Compound, System, Theory, Remark, BE(Mo 3d5/2) relative to the Fermi edge with single-line experimental calibration [eV], Molybdenum 3d5/2 core-electron binding energy shift (ΔCEBE) from the same level in the substrate [eV]
(110) surface of molybdenum with a 2×1 superstructure of oxygen in threefold hollows at half-monolayer coverage, "surface Mo atom (bonded to O and 10 Mo, and to Cl of the adsorbate; 1.1 Å below the adsorbate-free surface's top heavy atom; one of 4 alike) beside reacted WCl5 (split into Cl4W (on Mo and O) and Cl (on Mo)), areal coverage of 0.89 per square nanometer", PBEsol ΔSCF on r²SCAN+rVV10 geometries, "its lab check passed, but had no case like this; other products may be lower", 228.04, 0.15